Calculated properties

Formula  Space group  Method  Result
KUSiO5  C2/c, No. 15  r²SCAN+U  average QTAIM charge of K 0.86 e; average QTAIM charge of U 2.93 e; average QTAIM charge of Si 3.31 e; average QTAIM charge of O -1.42 e
Y7Sc  Fm-3m, No. 225  r²SCAN  average QTAIM charge of Y 0.19 e; average QTAIM charge of Sc -0.73 e
Ca2OsH6  Fm-3m, No. 225  r²SCAN  average QTAIM charge of Ca 1.50 e; average QTAIM charge of Os -0.08 e; average QTAIM charge of H -0.49 e
LiCuPa2S5  Cmc21, No. 36  r²SCAN  average QTAIM charge of Li 0.90 e; average QTAIM charge of Cu 0.47 e; average QTAIM charge of Pa 2.16 e; average QTAIM charge of S -1.14 e
NaNi4S2  Cmmm, No. 65  r²SCAN  average QTAIM charge of Na 0.88 e; average QTAIM charge of Ni 0.21 e; average QTAIM charge of S -0.87 e
Rb3CuHg2F9  C2/m, No. 12  r²SCAN+U  average QTAIM charge of Rb 0.91 e; average QTAIM charge of Cu 1.44 e; average QTAIM charge of Hg 1.31 e; average QTAIM charge of F -0.76 e
Sr8AgIn2  C2/m, No. 12  r²SCAN  average QTAIM charge of Sr 1.07 e; average QTAIM charge of Ag -2.79 e; average QTAIM charge of In -2.88 e
Ca3GaGe2  Pnma  r²SCAN  average QTAIM charge of Ca 1.35 e; average QTAIM charge of Ga -0.65 e; average QTAIM charge of Ge -1.70 e
La2RhGa12  P4/nbm  r²SCAN  average QTAIM charge of La 1.42 e; average QTAIM charge of Rh -1.07 e; average QTAIM charge of Ga -0.15 e
La3Cu2Zn2P4  P-3m1  r²SCAN  average QTAIM charge of La 1.49 e; average QTAIM charge of Cu -0.25 e; average QTAIM charge of Zn 0.60 e; average QTAIM charge of P -1.29 e
Cs2ReH9  P-62m, No. 189  r²SCAN  average QTAIM charge of Cs 0.85 e; average QTAIM charge of Re 1.24 e; average QTAIM charge of H -0.33 e
ScIr4B4  P42/nmc, No. 137  r²SCAN  average QTAIM charge of Sc 1.74 e; average QTAIM charge of Ir -0.53 e; average QTAIM charge of B 0.09 e
Mn2CuSb3  P-4m2, No. 115  r²SCAN  average QTAIM charge of Mn 0.59 e; average QTAIM charge of Cu -0.13 e; average QTAIM charge of Sb -0.35 e
CoGeAsO6  C2/c, No. 15  r²SCAN+U  average QTAIM charge of Co 1.83 e; average QTAIM charge of Ge 2.56 e; average QTAIM charge of As 2.89 e; average QTAIM charge of O -1.21 e
K2Br3F6  C2/c, No. 15  r²SCAN  average QTAIM charge of K 0.92 e; average QTAIM charge of Br 0.65 e; average QTAIM charge of F -0.63 e
CrRh5Pd2  I4/mmm, No. 139  r²SCAN  average QTAIM charge of Cr 1.05 e; average QTAIM charge of Rh -0.17 e; average QTAIM charge of Pd -0.09 e